Simulation summary

monoclinic ordered Hg<sub>0.25</sub>Zn<sub>0.75</sub>P<sub>2</sub> in No. 7 / DFT-r2SCAN / cell volume per atom: 20.4 Å^3/atom
orthorhombic AgNb<sub>2</sub>O<sub>6</sub> in No. 71 / DFT-HSE06 / computed minimum vertical gap between the valence and conduction bands: 1.78 eV